cubic strontium titanate (Pm-3m, #221), indium substituting for titanium by r²SCAN with HSE06 band edges (remark: the host's gap is unsure; the carriers probably lie mostly on the host's atoms; set by a bond between the host's own atoms, which hardly bind the guest; this method missed its lab check) → charge-state transition level (+/−) referenced to the VBM 0.40 eV, charge-state transition level (+/−) under the CBM 2.94 eV